- magnesite (MgCO3) (R-3c, rhombohedral), Tm_{Mg}, growth conditions giving the lowest defect formation energy: r2SCAN with HSE06 band edges formation energy ΔE_f with the Fermi level at the center of the bandgap 0.86 eV